Crystal & Symmetry & Case & lab value & Functional & Remark & E_surf [J/m^2] \\
\hline
Na2Be2O3 & P21/c & (001) surface, 4.9 Å film & - & MACE-MPA-0+D3(BJ) (machine-learned potential) & - & 1.03 \\
Nb2V2CN3 & Cm & (010) surface, 4.6 Å film & - & r2SCAN meta-GGA & doubtful: it includes the strain energy of another functional's geometry & 2.66 \\
CrB-type strontium monosilicide & Cmcm, #63 & (001)-oriented surface, slab thickness = 8.1 Å & - & DFT (PBE) & - & 0.65 \\
cubic ZrOS (zirconium oxysulfide) & P2₁3, #198 & (001)-oriented surface, slab thickness = 5.7 Å & - & SevenNet-0+D3(BJ) (machine-learned potential) & - & 1.57 \\
tetragonal zirconia & - & (100)-oriented surface, slab thickness = 7.1 Å & ZrO2 (tetragonal, P42/nmc): mean surface energy 0.9 J/m² (powder, nanostructure, surface enthalpy, nanocrystalline, area from XRD crystallite size, oxide melt solution calorimetry) & PET-OMat-S+D3(BJ) (machine-learned potential) & - & 1.35 \\
zinc-blende AlP & F-43m & (110) surface, 7.8 Å film & - & PET-OMat-S (machine-learned potential) & - & 0.88 \\
rhombohedral MgSnAs₂ & R3m, #160 & (112̄0)-oriented surface, slab thickness = 8.6 Å & - & revPBE & doubtful: it includes the strain energy of another functional's geometry & 0.41 \\
tetragonal Hf₅CN₄ & I4/m, #87 & (110)-oriented surface, slab thickness = 15.3 Å & - & r2SCAN meta-GGA & doubtful: it includes the strain energy of another functional's geometry & 2.30 \\
B1 scandium nitride & - & (001)-oriented surface, slab thickness = 11.3 Å & - & PET-OMAD-S (machine-learned potential) & - & 1.36 \\
trigonal AuCuSnBi & P3m1, #156 & (112̄0)-oriented surface, slab thickness = 6.5 Å & - & PET-OMAD-S (machine-learned potential) & - & 0.69 \\
half-Heusler ScNiSb & F-43m & (110) surface, 10.7 Å film & - & DFT (PBEsol) & - & 1.60 \\
trigonal Pb₂CdS₂Se & P3̄m1, #164 & (101̄0)-oriented surface, slab thickness = 14.2 Å & - & DFT-LDA & doubtful: it includes the strain energy of another functional's geometry & 0.62 \\
orthorhombic TiVSi₂ & Immm, #71 & (100)-oriented surface, slab thickness = 5.1 Å & - & PET-OMat-S (machine-learned potential) & - & 1.79 \\
hexagonal HfZrN₂ & P6̄m2, #187 & (112̄0)-oriented surface, slab thickness = 4.7 Å & - & PET-OMat-S (machine-learned potential) & - & 2.00 \\
orthorhombic CoPtNi & Imm2, #44 & (100)-oriented surface, slab thickness = 6.6 Å & - & SevenNet-l3i5 (machine-learned potential) & - & 2.53 \\
Ga5As4Sb & R3m & (11-20) surface, 4.1 Å film & - & WC & doubtful: it includes the strain energy of another functional's geometry & 0.51 \\
NaCl-type tin selenide & - & (001)-oriented surface, slab thickness = 14.9 Å & - & SevenNet-l3i5 (machine-learned potential) & - & 0.16 \\
antifluorite magnesium stannide & Fm3̄m, #225 & (111)-oriented surface, slab thickness = 3.9 Å & - & SevenNet-0 (machine-learned potential) & - & 0.56 \\
hexagonal Co₃Ga & P6₃/mmc, #194 & (0001)-oriented surface, slab thickness = 8.1 Å & - & SevenNet-l3i5 (machine-learned potential) & - & 1.75 \\
TaVC2 & P4/mmm & (110) surface, 4.3 Å film & - & PW91 & doubtful: it includes the strain energy of another functional's geometry & 1.58 \\
trigonal Mg₂ZnO₃ & P3̄m1, #164 & (101̄0)-oriented surface, slab thickness = 10.4 Å & - & SCAN & doubtful: it includes the strain energy of another functional's geometry & 2.92 \\
chalcopyrite NaPN₂ & I4̄2d, #122 & (110)-oriented surface, slab thickness = 8.8 Å & - & DFT (PBEsol) & - & 1.53 \\
rhombohedral CdZn₄S₄Te & R3m, #160 & (010)-oriented surface, slab thickness = 4.0 Å & - & DFT (PBEsol) & doubtful: it includes the strain energy of another functional's geometry & 0.35 \\
pyrite-type palladium diselenide & - & (100)-oriented surface, slab thickness = 12.6 Å & - & DFT (PBEsol) & - & 0.35 \\
trigonal MgZn₂Se₃ & P3m1, #156 & (112̄0)-oriented surface, slab thickness = 8.1 Å & - & DFT-LDA & doubtful: it includes the strain energy of another functional's geometry & 0.51 \\
orthorhombic RbNaLi₂O₂ & Pmn2₁, #31 & (100)-oriented surface, slab thickness = 6.9 Å & - & PET-MAD-S 1.6 (machine-learned potential) & - & 0.58 \\
L12 YIn₃ & - & (111)-oriented surface, slab thickness = 7.9 Å & - & DFT-LDA & doubtful: it includes the strain energy of another functional's geometry & 0.97 \\
In3GaN4 & Cm & (010) surface, 8.6 Å film & - & MACE-MPA-0 (machine-learned potential) & - & 1.26 \\
monoclinic CuGaSSe & Cc, #9 & (010)-oriented surface, slab thickness = 3.9 Å & - & DFT (PBE) & - & 0.27 \\
rhombohedral GaAlN₂ & R3̄m, #166 & (112̄0)-oriented surface, slab thickness = 7.3 Å & - & DFT-LDA & doubtful: it includes the strain energy of another functional's geometry & 2.77 \\
WZ aluminum arsenide & - & (101̄0)-oriented surface, slab thickness = 3.4 Å & - & RPBE & doubtful: it includes the strain energy of another functional's geometry & 0.42 \\
orthorhombic TaNb₂C₃ & Immm, #71 & (001)-oriented surface, slab thickness = 9.5 Å & - & DFT (PBE) & - & 2.95 \\